DFT results

Rb4K2In2O5 (space group C2/m) by r2SCAN => electron effective mass 0.56 m0
LiBa3IrO6 (space group C2/c) by r2SCAN => electron effective mass 12.00 m0
Mn3CrSn2(PO4)6 (space group P1, triclinic) by r2SCAN+U => electron effective mass 7.50 m0
K2UGeS4 (space group P2/m) by r2SCAN+rVV10 => electron effective mass 6.90 m0
Sm(SeO3)Cl (space group Pnma) by r2SCAN => electron effective mass 3.60 m0
KTmMgBr6 (space group P-31c) by r2SCAN+rVV10 => electron effective mass 1.90 m0
Li3YBr4Cl2 (space group C2, monoclinic) by r2SCAN+rVV10 => electron effective mass 1.70 m0
Sr3La(CN2)2F5 (space group Cm, monoclinic) by r2SCAN => electron effective mass 6.80 m0
Zn2Ga2O5 (space group R3m, rhombohedral) by r2SCAN => electron effective mass 0.24 m0
Ca4AsCl5 (space group C2/m, monoclinic) by r2SCAN+rVV10 => electron effective mass 0.55 m0
C12H10Cl2N2 (space group P-1) by r2SCAN+rVV10 => electron effective mass 7.50 m0
SrCdGeSe4 (space group Ama2, orthorhombic) by r2SCAN+rVV10 => electron effective mass 0.47 m0
Fr2SeCl4 (space group I4/mmm) by r2SCAN+rVV10 => electron effective mass 1.10 m0
Ba4SrU3O12 (space group C2, monoclinic) by r2SCAN+U => electron effective mass 3.10 m0
C9H18N2O2 (space group P-1) by r2SCAN+rVV10 => electron effective mass 2.90 m0
Rb3H2I3 (space group P-1) by r2SCAN+rVV10 => electron effective mass 0.50 m0